| crystal | space group | functional | remark | energy of mixing from Ge and Si in the Fd-3m structure [meV/atom] |
|---|---|---|---|---|
| ordered Si₀.₃₇₅Ge₀.₆₂₅ | P4̄3m, cubic | TPSS | doubtful: it includes the strain energy of another functional's geometry | 32.39 |